Simulation summary

* Ga3P2As (11-20) (#156), 7.8 Å film: DFT-LDA conduction band minimum below the vacuum level 4.26 eV
* InAlO3 (11-20) (#161), 10.3 Å film: GGA-PBEsol conduction band minimum below the vacuum level 4.80 eV
* CoPdSi2 (#4): GGA-PBEsol atomic volume 12.2 Å3/atom
* Pt4GeSi (#65), In incorporated on the Ge sublattice (In_Ge), 1 in 4: GGA-PBE substitution energy E_sub 0.83 eV